[DFT (LDA)] ReMoSe4 in P-6m2: density of states N(E) averaged over approximately EF ± 0.2 eV = 0.623 states/eV per atom, maximum site-projected spin moment = 0.001 Bohr magnetons
[DFT-PBEsol] MoMg2N2I in P-6m2: density of states N(E) averaged over approximately EF ± 0.2 eV = 0.448 states/eV per atom
[PBE+D3(BJ)] HgO in P3221, +0.75% uniaxial strain along [1-100]: lowest zone-center optical phonon frequency (negative if imaginary) = 37.43 cm^-1, average ε∞ = 6.140, isotropically averaged refractive index n(λ → ∞) = 2.478 [experimental value: unstrained HgO (montroydite, Pnma): refractive index 2.5 (at 589 nm)]
[DFT (LDA)] GeSi5C5Sn in Pm: density of states N(E) averaged over approximately EF ± 0.4 eV = 0.109 states/eV per atom